cubic FrCsBaSrF6 in F-43m, cubic by WC (remark: doubtful: it includes the strain energy of another functional's geometry) → excess enthalpy over a mechanical mixture of Fm-3m Fr2BaSrF6 and Fm-3m Cs2BaSrF6 0.021 meV per atom